First-principles data

m-HfO2, Sn–N complex (Sn_Hf–N_i), charge +2, spin 1/2, about C1 symmetry, nucleus: Hf with 7 O at 2.06 to 2.27 Å and 1 N at 2.38 Å, 2.38 Å from the atom with the most spin / r²SCAN on HSE06 geometries / Voronoi atomic spin population ρ -0.008 electrons